Simulation summary

Calculations on monoclinic Ag5Sn (C2, No. 5) (-2% isotropic strain within the (100) plane) with hybrid DFT (HSE06) (remark: doubtful: this method may have relaxed the cell to another structure than the given one) yield a mean density of states in a window of roughly ±0.2 eV centred on EF of 0.218 states/eV per atom, a strain-induced change in total energy of 5.172 meV per atom and an average in-plane stress (tensile positive) of -2.435 GPa. With optB88-vdW, we obtain for tetragonal Ti4IrCu (P4/mmm, No. 123) a mean density of states in a window of roughly ±0.2 eV centred on EF of 0.563 states/eV per atom. Calculations on trigonal TaV3Ge2C2 (P3m1, No. 156) with WC yield a mean density of states in a window of roughly ±0.2 eV centred on EF of 0.548 states/eV per atom. Calculations on rhombohedral PtCoO2 (R-3m, No. 166) ([0001]–[11-20] shear strain: +1.5%) with DFT (PBEsol) yield a mean density of states in a window of roughly ±0.2 eV centred on EF of 0.177 states/eV per atom, a Fermi velocity averaged over the Fermi surface of 6.257 10⁵ m/s, a direction-averaged Drude plasma frequency of 4.585 eV, a bulk resistivity × MFP, directional mean of 21.46 10⁻¹⁶ Ω m², a strain-induced change in total energy of 0.600 meV per atom and a τ_shear of 1.268 GPa. With r2SCAN+SOC, we obtain for trigonal Hf3Zn2Ga (P-3m1, No. 164) a mean density of states in a window of roughly ±0.2 eV centred on EF of 0.602 states/eV per atom. With vdW-DF-cx, we obtain for tetragonal Ir2PtNi (I-4m2, No. 119) (-0.75% isotropic strain within the (001) plane) a mean density of states in a window of roughly ±0.2 eV centred on EF of 1.157 states/eV per atom, a Fermi velocity averaged over the Fermi surface of 3.470 10⁵ m/s, a strain-induced change in total energy of 2.179 meV per atom and an average in-plane stress (tensile positive) of -3.853 GPa. Calculations on tetragonal ordered Ba0.5Ca0.5Si2 (I-4m2, No. 119) with r2SCAN+SOC yield a mean density of states in a window of roughly ±0.2 eV centred on EF of 0.294 states/eV per atom. Calculations on tetragonal MgRh2CuB (P4/mmm, No. 123) (lattice parameters set to MgRh2PtB values) with AM05 yield a mean density of states in a window of roughly ±0.2 eV centred on EF of 0.199 states/eV per atom. With DFT (PBEsol), we obtain for tetragonal TiMo7 (P4/mmm, No. 123) (-3% (001) biaxial strain, out-of-plane dimension fixed) a mean density of states in a window of roughly ±0.2 eV centred on EF of 0.478 states/eV per atom, a strain-induced change in total energy of 57.44 meV per atom and an average in-plane stress (tensile positive) of -21.61 GPa. Calculations on Zr2GeAsTe2 (P-4m2) with rVV10 yield a mean density of states in a window of roughly ±0.2 eV centred on EF of 0.353 states/eV per atom, a polycrystalline shear modulus in the Voigt-Reuss-Hill approximation of 36.16 GPa, a Young's modulus E in the Hill approximation of 92.40 GPa, an elastic constant C11 of 130.3 GPa, an elastic constant C12 of 66.37 GPa and an elastic constant C13 of 61.81 GPa. With v2-sregTM, we obtain for Si2Se (Cmcm) (at 2 GPa) a mean density of states in a window of roughly ±0.2 eV centred on EF of 0.032 states/eV per atom. Calculations on hexagonal NiCu2Sn2 (P-6m2, No. 187) with DFT (PBEsol) yield a mean density of states in a window of roughly ±0.2 eV centred on EF of 0.258 states/eV per atom. Calculations on CdCuOS (P4/nmm) (+1.5% biaxial strain in the (100) plane, other dimensions held) with hybrid DFT (HSE06) yield a mean density of states in a window of roughly ±0.2 eV centred on EF of 0.159 states/eV per atom, a strain-induced change in total energy of 2.617 meV per atom and an average in-plane stress (tensile positive) of 1.484 GPa. With AM05+SOC, we obtain for tetragonal NbNiCu (I4mm, No. 107) a mean density of states in a window of roughly ±0.2 eV centred on EF of 0.525 states/eV per atom. With WC, we obtain for trigonal Hf2MoC3 (P-3m1, No. 164) a mean density of states in a window of roughly ±0.2 eV centred on EF of 0.240 states/eV per atom. With LAK, we obtain for tetragonal Pt2CdGa (P4/mmm, No. 123) a mean density of states in a window of roughly ±0.2 eV centred on EF of 0.273 states/eV per atom. Calculations on cubic Ni2AuAg (Fm-3m, No. 225) with DFT (PBEsol) yield a mean density of states in a window of roughly ±0.2 eV centred on EF of 1.378 states/eV per atom, a Fermi velocity averaged over the Fermi surface of 1.892 10⁵ m/s, a spin polarization near EF of -45.42 %, a polycrystalline shear modulus in the Voigt-Reuss-Hill approximation of 43.23 GPa, a Young's modulus E in the Hill approximation of 120.0 GPa and an elastic constant C11 of 187.7 GPa. With hybrid DFT (HSE06), we obtain for tetragonal NbNi2Cu (I4/mmm, No. 139) a mean density of states in a window of roughly ±0.2 eV centred on EF of 0.521 states/eV per atom and a Fermi velocity averaged over the Fermi surface of 2.128 10⁵ m/s. With AM05+SOC, we obtain for β-PdCu a mean density of states in a window of roughly ±0.2 eV centred on EF of 1.007 states/eV per atom and a Fermi velocity averaged over the Fermi surface of 3.009 10⁵ m/s. Calculations on tetragonal ordered Hf0.5Zr0.5SiAs (P4mm, No. 99) (lattice parameters set to HfZrGe2As2 values) with optPBE-vdW (remark: doubtful) yield a mean density of states in a window of roughly ±0.2 eV centred on EF of 0.379 states/eV per atom. Calculations on B19 MoPt (+1% uniaxial deformation along [001]) with AM05 yield a mean density of states in a window of roughly ±0.2 eV centred on EF of 0.720 states/eV per atom, a Fermi velocity averaged over the Fermi surface of 3.776 10⁵ m/s, a strain-induced change in total energy of 1.935 meV per atom and a uniaxial normal stress (compression negative) of 4.344 GPa. Calculations on trigonal BaPtBiO6 (P312, No. 149) with AM05 yield a mean density of states in a window of roughly ±0.2 eV centred on EF of 0.869 states/eV per atom. Calculations on CaCo2SiGa (I4mm) (on the lattice of CaCo2SiSb) with HISS yield a mean density of states in a window of roughly ±0.2 eV centred on EF of 0.280 states/eV per atom. With AM05+SOC, we obtain for Ca2LaSi6 (P6/mmm) (remark: doubtful) a mean density of states in a window of roughly ±0.2 eV centred on EF of 0.557 states/eV per atom.